monoclinic Tl<sub>6</sub>SI<sub>2</sub>Cl<sub>2</sub> [C2/m, #12] by r²SCAN+rVV10 -> first-neighbor distance r(Tl–S) 2.85 Å, first-neighbor distance r(Tl–Cl) 3.03 Å, first-neighbor distance r(Tl–I) 3.30 Å
orthorhombic Mg-In-Sn compound Mg<sub>6</sub>In<sub>5</sub>Sn [Immm, #71] by r²SCAN -> first-neighbor distance r(Mg–In) 3.13 Å, first-neighbor distance r(Mg–Sn) 3.15 Å
Fr2TlYBr6 [Fm-3m] by r²SCAN+rVV10 -> first-neighbor distance r(Y–Br) 2.77 Å, first-neighbor distance r(Tl–Br) 3.12 Å, first-neighbor distance r(Fr–Br) 4.17 Å
LaMgB5O10 [P21/c] by r²SCAN -> first-neighbor distance r(B–O) 1.35 Å, first-neighbor distance r(Mg–O) 2.07 Å, first-neighbor distance r(La–O) 2.39 Å